r2SCAN predicts that cubic ZrHf3C4 [Pm-3m, cubic] has a shear modulus μ of 189 GPa, a Young's modulus (Y) of 449 GPa, a lateral contraction ratio ν of 0.19, a crystal density of 11.1 g/cm3, a hydrostatic bulk modulus of 242 GPa and a universal elastic anisotropy index of 0.01.
r2SCAN gives Sr2Cu(HSeO3)2(SeO3)2 [P-1] a shear modulus μ of 21.1 GPa, a Young's modulus (Y) of 53.7 GPa, a lateral contraction ratio ν of 0.27, a crystal density of 4.15 g/cm3, a hydrostatic bulk modulus of 37.4 GPa and a universal elastic anisotropy index of 1.5.
r2SCAN predicts that La2Zn6In [P-3m1] has a shear modulus μ of 21.2 GPa, a Young's modulus (Y) of 57.5 GPa, a lateral contraction ratio ν of 0.36, a crystal density of 7.10 g/cm3, a hydrostatic bulk modulus of 67.2 GPa and a universal elastic anisotropy index of 3.2.
r2SCAN gives Mo3Ni3C [Fd-3m] a shear modulus μ of 122 GPa, a Young's modulus (Y) of 319 GPa, a lateral contraction ratio ν of 0.31, a crystal density of 9.53 g/cm3, a hydrostatic bulk modulus of 284 GPa and a universal elastic anisotropy index of 0.00.
r2SCAN predicts that Ca2Fe2CP2 [C2/m] has a shear modulus μ of 53.4 GPa, a Young's modulus (Y) of 129 GPa, a lateral contraction ratio ν of 0.20, a crystal density of 3.92 g/cm3, a hydrostatic bulk modulus of 71.0 GPa and a universal elastic anisotropy index of 0.65.
r2SCAN+U+rVV10 gives tetragonal CoCs3Br5 [I4/mcm, tetragonal] a shear modulus μ of 8.4 GPa, a Young's modulus (Y) of 21.1 GPa, a lateral contraction ratio ν of 0.26, a crystal density of 4.19 g/cm3, a hydrostatic bulk modulus of 14.3 GPa and a universal elastic anisotropy index of 0.77.
r2SCAN+rVV10 gives hexagonal AuLaSb [P6_3/mmc, hexagonal] a shear modulus μ of 38.8 GPa, a Young's modulus (Y) of 99.0 GPa, a lateral contraction ratio ν of 0.28, a crystal density of 9.50 g/cm3, a hydrostatic bulk modulus of 72.3 GPa and a universal elastic anisotropy index of 0.28.
r2SCAN predicts that tetragonal MgLaCa2 [I4/mmm, tetragonal] has a shear modulus μ of 16.1 GPa, a Young's modulus (Y) of 39.4 GPa, a lateral contraction ratio ν of 0.23, a crystal density of 2.73 g/cm3, a hydrostatic bulk modulus of 23.9 GPa and a universal elastic anisotropy index of 1.2.
r2SCAN predicts that Fe2Al [Cmcm] has a shear modulus μ of 52.3 GPa, a Young's modulus (Y) of 140 GPa, a lateral contraction ratio ν of 0.34, a crystal density of 6.18 g/cm3, a hydrostatic bulk modulus of 145 GPa and a universal elastic anisotropy index of 11.
r2SCAN predicts that cubic Rh6Fe2B [Fm-3m, cubic] has a shear modulus μ of 102 GPa, a Young's modulus (Y) of 267 GPa, a lateral contraction ratio ν of 0.31, a crystal density of 10.4 g/cm3, a hydrostatic bulk modulus of 238 GPa and a universal elastic anisotropy index of 0.07.
r2SCAN gives tetragonal Zn4NiSc5 [P4/mmm, tetragonal] a shear modulus μ of 48.3 GPa, a Young's modulus (Y) of 123 GPa, a lateral contraction ratio ν of 0.27, a crystal density of 5.07 g/cm3, a hydrostatic bulk modulus of 88.0 GPa and a universal elastic anisotropy index of 0.80.
r2SCAN gives monoclinic Nb2Si2O12S [Cc, monoclinic] a shear modulus μ of 38.0 GPa, a Young's modulus (Y) of 97.5 GPa, a lateral contraction ratio ν of 0.28, a crystal density of 3.09 g/cm3, a hydrostatic bulk modulus of 55.6 GPa and a universal elastic anisotropy index of 2.3.
r2SCAN predicts that HfZr4Fe5 [P4/mmm] has a shear modulus μ of 61.3 GPa, a Young's modulus (Y) of 159 GPa, a lateral contraction ratio ν of 0.29, a crystal density of 8.55 g/cm3, a hydrostatic bulk modulus of 129 GPa and a universal elastic anisotropy index of 0.81.
r2SCAN gives YNiRh4Ga2 [P4/mmm] a shear modulus μ of 69.7 GPa, a Young's modulus (Y) of 185 GPa, a lateral contraction ratio ν of 0.33, a crystal density of 9.89 g/cm3, a hydrostatic bulk modulus of 180 GPa and a universal elastic anisotropy index of 0.09.
r2SCAN predicts that orthorhombic yttrium oxyfluoride [Pnma, orthorhombic] has a shear modulus μ of 60.8 GPa, a Young's modulus (Y) of 158 GPa, a lateral contraction ratio ν of 0.30, a crystal density of 5.00 g/cm3, a hydrostatic bulk modulus of 129 GPa and a universal elastic anisotropy index of 0.49. As measured, YOF (rhombohedral, R-3m) has a density of 5.23 g/cm³ (powder, X-ray density, X-ray diffraction).
r2SCAN gives tetragonal Ga4Ru5Nb [P4/mmm, tetragonal] a shear modulus μ of 105 GPa, a Young's modulus (Y) of 274 GPa, a lateral contraction ratio ν of 0.30, a crystal density of 10.4 g/cm3, a hydrostatic bulk modulus of 229 GPa and a universal elastic anisotropy index of 0.02.